DFT results

Co-In compound CoIn4 (space group Pm-3m); r²SCAN; electronic density of states near the Fermi level (within about 0.2 eV) 0.414 states/eV per atom
zirconium indium antimonide (ZrInSb2) (space group Amm2); MS-PBEl; electronic density of states near the Fermi level (within about 0.2 eV) 0.311 states/eV per atom; mean Fermi velocity ⟨v_F⟩ 7.130 10⁵ m/s
Mn-Co-Cd-In compound MnCo4Cd2In (space group Pmmm), on the lattice of MnCo4Al2In; GGA-PBEsol; electronic density of states near the Fermi level (within about 0.2 eV) 0.967 states/eV per atom; maximum spin magnetic moment on a single atom 2.608 μB
Ag-Cu-Al compound AgCu2Al (space group Pmm2); SCAN+rVV10; electronic density of states near the Fermi level (within about 0.2 eV) 0.254 states/eV per atom; mean Fermi velocity ⟨v_F⟩ 11.11 10⁵ m/s
Ni3In (space group Pm-3m), -2.4% uniaxial strain along [001]; HSE; electronic density of states near the Fermi level (within about 0.2 eV) 0.320 states/eV per atom; spin polarisation of the electronic states near the Fermi level -4.82 %; maximum spin magnetic moment on a single atom 0.627 μB; strain energy 1.630 meV per atom; applied uniaxial stress (σ > 0 for tension) -1.325 GPa
hexagonal FeGe, -3.6% uniaxial strain along [1-100]; r²SCAN; electronic density of states near the Fermi level (within about 0.2 eV) 0.540 states/eV per atom; spin polarisation of the electronic states near the Fermi level 1.10 %; maximum spin magnetic moment on a single atom 2.369 μB; strain energy 13.66 meV per atom; applied uniaxial stress (σ > 0 for tension) -8.217 GPa [expt.: unstrained FeGe (hexagonal, P6/mmm): ordered moment = 1.7 μB (for Fe, neutron diffraction)]
1T-PdSe2 (space group P-3m1); r2SCAN+D3(BJ); electronic density of states near the Fermi level (within about 0.2 eV) 0.382 states/eV per atom; mean Fermi velocity ⟨v_F⟩ 5.567 10⁵ m/s
beta-Sn (space group I4_1/amd), -1% uniaxial strain along [001]; HSE; electronic density of states near the Fermi level (within about 0.2 eV) 0.414 states/eV per atom; mean Fermi velocity ⟨v_F⟩ 14.46 10⁵ m/s; strain energy 0.577 meV per atom; applied uniaxial stress (σ > 0 for tension) -0.924 GPa
TiAl3-type TaPd3; HSE; electronic density of states near the Fermi level (within about 0.2 eV) 0.271 states/eV per atom; mean Fermi velocity ⟨v_F⟩ 6.860 10⁵ m/s
Zn-Ag-In compound ZnAgIn (space group P4/nmm); r2SCAN+SOC; electronic density of states near the Fermi level (within about 0.2 eV) 0.254 states/eV per atom
TiPdGe (space group P-62m), +3.6% biaxial strain in the (0001) plane; rSCAN; electronic density of states near the Fermi level (within about 0.2 eV) 0.374 states/eV per atom
Ta-Ir-In compound TaIr2In (space group Fm-3m); AM05; electronic density of states near the Fermi level (within about 0.2 eV) 1.248 states/eV per atom; mean Fermi velocity ⟨v_F⟩ 2.476 10⁵ m/s
Mg2Y2LuIn (space group P-3m1); BLYP; electronic density of states near the Fermi level (within about 0.2 eV) 0.858 states/eV per atom
AuCd5 (space group P-62m), on the lattice of AuAg5; MS0; electronic density of states near the Fermi level (within about 0.2 eV) 0.226 states/eV per atom
ordered CaGa0.5Al0.5 (space group R3m), on the lattice of Ba2GaAl; r2SCAN+D3(BJ); electronic density of states near the Fermi level (within about 0.2 eV) 0.422 states/eV per atom; mean Fermi velocity ⟨v_F⟩ 3.818 10⁵ m/s
L12 VCo3; SCAN; electronic density of states near the Fermi level (within about 0.2 eV) 0.589 states/eV per atom; mean Fermi velocity ⟨v_F⟩ 3.224 10⁵ m/s
YV2Al4 (space group I4/mmm); LDA; electronic density of states near the Fermi level (within about 0.2 eV) 0.609 states/eV per atom
TaMo4 (space group I4/m), +3.6% biaxial strain in the (001) plane; HSE; electronic density of states near the Fermi level (within about 0.2 eV) 0.413 states/eV per atom; strain energy 67.17 meV per atom; direction-averaged in-plane stress σ_ip (positive for tension) 17.56 GPa
Sr2Ru2NiIrAs4 (space group C222); HSE; electronic density of states near the Fermi level (within about 0.2 eV) 0.359 states/eV per atom
Hf2Pb2CGe3 (space group Pmm2); optB86b-vdW; electronic density of states near the Fermi level (within about 0.2 eV) 0.603 states/eV per atom
scandium nickel germanide (Sc2Ni2Ge) (space group Immm), +1% biaxial strain in the (010) plane; GGA-PBEsol; electronic density of states near the Fermi level (within about 0.2 eV) 0.761 states/eV per atom; strain energy 2.097 meV per atom; direction-averaged in-plane stress σ_ip (positive for tension) 2.203 GPa
1T-NiTe2; LDA; electronic density of states near the Fermi level (within about 0.2 eV) 0.515 states/eV per atom; mean Fermi velocity ⟨v_F⟩ 6.269 10⁵ m/s
Mg5Ag3 (space group Cmmm); HISS; electronic density of states near the Fermi level (within about 0.2 eV) 0.246 states/eV per atom
NbWSSe3 (space group P3m1); BEEF-vdW; electronic density of states near the Fermi level (within about 0.2 eV) 0.567 states/eV per atom